## SrSi6 in Cmcm
DFT-r2SCAN results
electrical resistivity at 300 K: 22.0 micro-ohm cm

## orthorhombic ordered Mg0.25Zn0.75O in Pmn21
DFT-r2SCAN results
single-crystal elastic constant C44: 41.5 GPa
single-crystal elastic constant C55: 41.7 GPa
single-crystal elastic constant C66: 42.4 GPa

## Cu2ZnSiSe3S in Cm
DFT-r2SCAN results
largest squared electromechanical coupling factor for thickness-shear vibration: 0.1 %
largest effective transverse piezoelectric coefficient of a clamped film: 0.06 C m⁻²
maximum piezoelectric energy-harvesting figure of merit (FOM): 0 GPa

## Ba2SrTi2O7 in I4/mmm, electrons
r2SCAN + spin-orbit coupling results
thermoelectric power at 600 K and a carrier density of 1e+18 cm⁻³: -605 μV K⁻¹
thermoelectric power at 600 K and a carrier density of 1e+19 cm⁻³: -407 μV K⁻¹
thermoelectric power at 600 K and a carrier density of 1e+20 cm⁻³: -215 μV K⁻¹
thermoelectric power at 600 K and a carrier density of 1e+21 cm⁻³: -55 μV K⁻¹